{"formula": "LaMn4Si4Y", "sg": "P4/mmm", "case": "neutral point defect Si_{Mn}, cell size N_atoms = 30", "xc": "DFT (r2SCAN)", "DOS near E_F (about ±0.4 eV) [states/eV per atom]": 0.537, "spin polarization near the Fermi level [%]": -23.41, "net μ_spin per cell [μ_B]": 25.18, "highest spin moment of any atom [μ_B]": 3.059}